a missing Si atom near the interface of SiO₂ on the polar faces of 4H-SiC (5.8 Å into the 4H-SiC from interface 1, the Si face, (0001), of 4H-SiC against SiO2, at a site bonded to 4 C) was studied in HSE (remark: one site in one model; shallow levels aren't counted; the defect moves or rebonds away from this site), where its stable charge state at the VBM of 4H-SiC equals 2 e and its equilibrium charge state at E_F = E_C in 4H-SiC equals -2 e.
an interstitial H defect in the near-interface region of an Al₂O₃/4H-SiC(0001) stack (3.7 Å into the amorphous Al2O3 from interface 1, the Si face, (0001), of 4H-SiC against Al2O3, bonded to 1 O at charge +1, bonded to 2 Al at charge -1) was studied in r²SCAN (remark: one site in one model; shallow levels aren't counted; its depth differs with its charge), where its stable charge state at the VBM of 4H-SiC equals 1 e and its equilibrium charge state at E_F = E_C in 4H-SiC equals -1 e.